First-principles data

| compound | method | remark | n-SBH [eV] | p-SBH [eV] |
|---|---|---|---|---|
| monolayer tin monoxide on a molybdenum (111) electrode | r2SCAN+rVV10 with HSE06 band edges | this method failed a lab check: a barrier's change between two contacts, against spectra | 1.764 | 2.224 |